Calculated properties

| Crystal | Symmetry | Theory | Remark | Energy of mixing from SrTiO3 and SrZrO3 in the P21/m structure [meV/atom] |
|---|---|---|---|---|
| strontium zirconium titanium oxide (Sr<sub>2</sub>ZrTiO<sub>6</sub>) | Pm | HSE06 | doubtful: it includes the strain energy of another functional's geometry | 8.557 |